Simulation summary

Task: estimate the r2SCAN result for pyrite-type PbO2 (No. 205).
Answer: ΔE (vs. Pnnm phase) 34.96 meV per atom